Computed values

compound, symmetry, case, functional, remark, surface formation energy [J m⁻²]
pyrochlore-type Pm2Zr2O7, -, (211)-oriented surface, r²SCAN, -, 1.82
Ti2GeSeS4, P21/m, (10-1)-oriented surface, r²SCAN, -, 0.07
ytterbium titanium oxide (YbTi8O6), P2/m, (101)-oriented surface, r²SCAN, -, 1.46
Gd8MnGa7O24, P21/c, (100) surface, r²SCAN, -, 1.44
InAlP2, Pna21, (210) surface, r2SCAN+rVV10, -, 0.91
V8GaC4, C2/m, (31-1) surface, r2SCAN+rVV10, -, 2.77
lithium iron(II) phosphate (LiFePO4), Pnma, (201)-oriented surface, r²SCAN, may be polar, 0.85
iridium platinum germanide (Ir3Pt7Ge2), P3m1, (10-10)-oriented surface, r2SCAN+rVV10, -, 1.92